Crystal  Symmetry  System  Method  Result
AlB2As3  P3m1  -0.8% biaxial strain in the (0001) plane  r2SCAN+rVV10  average volume per atom 17 Å³ per atom
Ba₂TiFeO₆  P4/mmm  -  HSE06 hybrid DFT  largest local magnetic moment (spin contribution) 3.486 Bohr magnetons
MnP-type NiSi  -  at 5 GPa  DFT (PBE)  density of states N(E) averaged over approximately E_F ± 0.2 eV 0.271 states/eV per atom
LiSrV₂F₁₁  I4/m  -  PBE+U  cell length a 7.918 Å; c-axis length 10.77 Å
beta-InSe  -  +1% biaxial strain in the (0001) plane  PBE+D3(BJ)  average volume per atom 30 Å³ per atom
zinc-blende SiGe  -  -  GFN1-xTB (tight binding)  calculated smallest direct gap 1.856 eV
LiPdO₆Cl  P312  -  PET-OMAD-S (machine-learned potential)  arithmetic mean of the Voigt and Reuss shear moduli 28.10 GPa; VRH Young's modulus 75.01 GPa; single-crystal elastic constant C11 252.6 GPa; single-crystal elastic constant C12 110.3 GPa; single-crystal elastic constant C13 15.78 GPa; single-crystal elastic constant C33 68.83 GPa
ZrNbMn  Imma  +1.6% uniaxial strain along [001]  PW91  net spin moment 0.0 μB per atom
CdGe2I6  P-3m1  +1.5% shear strain between [11-20] and [1-100]  HSE06@PBE  calculated smallest direct gap 2.745 eV
SbB₃N₄  Pmm2  -  DFT (PBEsol)  calculated band-gap energy 0.0 eV
W₄S₅Se₃  Pm  +2% biaxial strain in the (001) plane  PBE+D3(BJ)  calculated smallest direct gap 1.272 eV
AlB5N4P2  Cm  -  DFT-LDA  formation enthalpy -0.7 eV per atom